Simulation summary

formula, space group, case, theory, remark, result
NaMg2InSe4, I-42m, "(100) surface, 12.5 Å film", DFT-PBEsol, -, electron affinity (EA) 4.27 eV
Ca3Cu2O5, No. 71, "(010) slab, 7.6 Å thin film", r2SCAN+D4, -, electron affinity (EA) 4.06 eV
PbGe3STe2Se, Cm, -, DFT-HSE06, -, computed E_g 0.73 eV
Sc5RhGa4, No. 123, "(101) slab, 12.9 Å thin film", DFT-r2SCAN, -, surface energy σ 1.55 J/m²
Nb2CrFe3, No. 166, -, DFT-r2SCAN, -, density of electronic states g(E) within roughly 0.4 eV on either side of the Fermi level 1.265 states/eV per atom
Co4Pd, No. 164, -, PET-OMat-S (machine-learned potential), -, elastic stiffness constant C44 70.22 GPa; Poisson's ratio (Voigt–Reuss–Hill average) 0.296; polycrystalline longitudinal sound velocity 5.513 km s⁻¹; transverse elastic wave velocity in the polycrystal 2.968 km s⁻¹; Debye temperature from elastic constants 432.2 K
Ni4CuAuAl10, No. 5, -, DFT-PBEsol, -, ΔH_f -0.30 eV atom⁻¹
Cd2Zn2Se3Te, C2, "I substituting for Te, 1 in 4", BEEF-vdW, -, substitution energy 0.51 eV
Hf2VN2, C2/m, -, SCAN, -, density of electronic states g(E) within roughly 0.4 eV on either side of the Fermi level 0.405 states/eV per atom
Rb2PdCl4F2, No. 12, "barium substitutional on rubidium (BaRb), site fraction 1/8", DFT-HSE06, -, computed HOMO-LUMO gap 0.000 eV
Ba2Ag2NiO2Se2, No. 139, "sulfur substitutional on selenium (SSe), site fraction 1/8", HISS, -, largest on-site spin moment 1.774 Bohr magnetons
Ba2MgAl2As4, No. 2, "sodium substitutional on magnesium (NaMg), site fraction 1/4", vdW-DF2, doubtful: it includes the strain energy of another functional's geometry, substitution energy 0.16 eV
ordered Mg2IrGe0.5Si0.5, No. 187, "aluminum substitutional on germanium (AlGe), site fraction 1/4", r2SCAN+SOC, -, substitution energy -0.20 eV
Hg6Zn3Cd3Se4Te8, No. 5, -, DFT-PBEsol, -, "E_mix (ref. Hg3Zn3Se2Te4 and Hg3Cd3Se2Te4, both Pmm2) -1.906 meV atom⁻¹"
Ca2IrNiO6, No. 12, "platinum substitutional on iridium (PtIr), site fraction 1/4", r2SCANh, -, computed maximum gap around the Fermi energy 0.273 eV; computed HOMO-LUMO gap 0.215 eV; total magnetization of the cell 13 Bohr magnetons; largest on-site spin moment 1.736 Bohr magnetons
BaGa3Al4, P4/mmm, "neutral Ga vacancy (5-fold site), 32-atom cell, from the pure elements", PET-OMat-S (machine-learned potential), -, formation energy E_f 1.33 eV
Nb3MoWAl, No. 8, -, DFT (LDA), doubtful: it includes the strain energy of another functional's geometry, "E_mix (ref. Mo4WAl and Nb4WAl, both C2/m) 5.008 meV atom⁻¹"
Mg4Sc5Rh, No. 123, "(101) slab, 9.6 Å thin film", DFT-r2SCAN, -, mean nearest-neighbor separation 2.929 Å; film thickness (nucleus to nucleus) 9.488 Å; closest atom–atom distance 2.552 Å
Sn4PtS10, No. 12, "2D sheet, 2-layer", rev-vdW-DF2, -, computed E_g 1.32 eV
TiCrCl6, -, sheet, HSEsol, -, computed E_g 2.34 eV
Sr2PdAl, No. 160, "(11-20) slab, 13.1 Å thin film", DFT-HSE06, -, density of electronic states g(E) within roughly 0.2 eV on either side of the Fermi level 0.676 states/eV per atom
Nb2Ti3C5, No. 12, "(100) slab, 17.8 Å thin film", DFT-HSE06, -, density of electronic states g(E) within roughly 0.2 eV on either side of the Fermi level 0.214 states/eV per atom
PtV2S6, -, sheet, DFT-PBEsol, -, E_vac − E_F 5.44 eV
PuCu2Si2, No. 139, "(100) slab, 7.9 Å thin film", DFT-PBEsol, not the ground state, computed E_g 0.00 eV
SiSTe, No. 2, "lead substitutional on silicon (PbSi), site fraction 1/12", rev-vdW-DF2, -, substitution energy 0.97 eV
RuAl2, I4/mmm, "(001) surface, 12.6 Å film", DFT (LDA), doubtful: it includes the strain energy of another functional's geometry, surface energy σ 1.83 J/m²
Bi3SbS2Se4, No. 6, -, rVV10, -, "directionally averaged hole effective mass (harmonic mean) 0.380 m_0; G_VRH 21.18 GPa; modulus of elasticity (Hill average) 53.40 GPa; ω_max(Γ) of the simulation cell 228.8 cm^-1; E_mix (ref. Sb2SSe2 and Bi2SSe2, both R3m) 2.505 meV atom⁻¹; Poisson's ratio (Voigt–Reuss–Hill average) 0.260"
TiIrRh, No. 13, -, MACE-MPA-0 (machine-learned potential), -, ΔH_f -0.71 eV atom⁻¹
Ba2ZnGa3Al4, No. 115, "neutral aluminum antisite on the gallium site (AlGa) (4-fold site), cell size N_atoms = 30", DFT-r2SCAN, -, mean radial displacement of the defect's first coordination shell (positive outward) 0.031 Å; max. displacement of host atoms 0.072 Å
CuPt-ordered InP0.5As0.5, -, -, MS2, -, computed maximum gap around the Fermi energy 0.380 eV; computed HOMO-LUMO gap 0.380 eV
MgCdTe2, Pmc21, "(110) surface, 15.8 Å film", DFT-PBEsol, -, electron affinity (EA) 3.86 eV
FeIr3Rh12, P4/mmm, -, DFT-r2SCAN, -, density of electronic states g(E) within roughly 0.4 eV on either side of the Fermi level 1.140 states/eV per atom; spin polarization near the Fermi level 3.42 %; largest on-site spin moment 3.413 Bohr magnetons